Calculated properties

- amorphous InGaO_x (In/Ga = 1/1), Ga atom (bonded to 4 O; 3.34 Å from the defect) at interstitial H (charge -1; as a hydroxyl; nearest metals In at 2.7 Å, In at 2.7 Å, Ga at 2.9 Å, In at 3.0 Å and In at 3.0 Å): LAK on r2SCAN geometries (remark: such values missed their lab check; a learned potential made the glass; metals trap two of the electrons, and in HSE06 such forms are almost never as stable as charge +1) quadrupole coupling C_Q of ⁷¹Ga -16.4 MHz
- non-crystalline InGaZnO$_4$ formed by cooling at 3 kelvin per picosecond, Ga atom (bonded to 5 O; 3.48 Å from the defect) at an O vacancy (charge +2; the missing O was bonded to 1 In, 2 Ga and 1 Zn; nearest metals In at 2.2 Å, Zn at 2.4 Å, Ga at 2.5 Å, Ga at 2.8 Å and In at 3.1 Å): LAK on r2SCAN geometries (remark: such values missed their lab check; a learned potential made the glass) quadrupole coupling C_Q of ⁷¹Ga -14.6 MHz